First-principles data

calcium silver magnesium fluoride CaAg2MgF6 [#14]; r2SCAN; dE_g/dP: 6.5 meV/GPa; calculated hydrostatic deformation potential of the gap (dE_g/dlnV): -0.53 eV; calculated rate of change of the minimum vertical gap with the natural logarithm of volume: -0.65 eV; bulk modulus (K): 81.8 GPa
CaS2O7 [#2]; r2SCAN; closest S–O contact distance: 1.44 Å; closest Ca–O contact distance: 2.32 Å
CsRb2PaCl8 [P2/m]; r2SCAN+rVV10; ΔE_hull: 95 meV per atom; cohesive energy of the solid: 3.86 eV/atom; crystallographic density Dx: 3.23 g/cm³; ΔEf with SOC: -2.219 eV/atom
C13H13AgN6O4 [#2]; r2SCAN+rVV10; electric field gradient (EFG) Vzz at silver nuclei: 13.9 ×10²¹ V/m²; Ag-site field-gradient asymmetry parameter: 0.81